Crystal & Symmetry & Functional & Remark & Result \\
\hline
Gd3RuO7 & Cmcm & DFT-HSE06 & - & calculated Eg^dir 2.42 eV; calculated Eg (with SOC) 2.12 eV \\
LuHO & Pnma & DFT-r2SCAN & - & density 9.11 g/cm³; energy relative to competing phases 10 meV/atom; cohesive energy per atom 5.59 eV atom⁻¹ \\
Y7As3Se6 & C2/m & r²SCAN+rVV10 & - & total magnetic moment per atom 0.0 μB/atom \\
Ni7Si & Fm-3m & DFT-PBEsol & - & bulk resistivity times mean free path, ρ0λ 8.1 10⁻¹⁶ Ω m²; ρ × λ (best axis) 8.1 10⁻¹⁶ Ω m²; worst-axis ρλ product 8.1 10⁻¹⁶ Ω m²; spin polarization P of the electric current (P < 0 for minority spin) -15 % \\
Ba2Pa2O7(100) slab & Fd-3m & DFT-r2SCAN & may be polar & surface formation energy 1.5 J m-2 \\
TaNbS & P4/nmm & DFT-r2SCAN & - & mean atomic volume 17 Å³ per atom \\
A15 Mo3Al(211) slab & Pm-3n & DFT-PBEsol & - & surface formation energy 3.2 J m-2 \\
Nb2Ni8TlBi2 & I4/mmm & DFT-r2SCAN & - & total magnetic moment per atom 0.0 μB/atom \\